{"compound": "uncovered TiN(100) compared with amorphous SiO2 having an OH density of 4.1 nm⁻²", "system": "initial uptake of tricarbonyl(trimethylenemethane)ruthenium after the inhibitor hexanethiol (100 Pa; a full layer wherever it stays), under 10 Pa of precursor", "method": "transition-state theory on rev-vdW-DF2//r²SCAN+rVV10 (no better than guessing on published processes)", "remark": "this method missed its lab check on sticking probabilities; first steps on ideal surfaces, not a film's selectivity; one patch of a glass that a learned potential made; the limits are for a further step that takes 1 s or no time; the reference surface relaxed to a lower form; the slab has a lower form; this approach missed its lab check on selectivity; uptake on TiN(100) may be too low", "lower limit of log10 of the uptake rate on TiN(100) over that on SiO2 (250 °C)": -63.2, "lower limit of log10 of the uptake rate on TiN(100) over that on SiO2 (350 °C)": -53.2, "upper limit of log10 of the uptake rate on TiN(100) over that on SiO2 (250 °C)": -60.9, "upper limit of log10 of the uptake rate on TiN(100) over that on SiO2 (350 °C)": -49.2}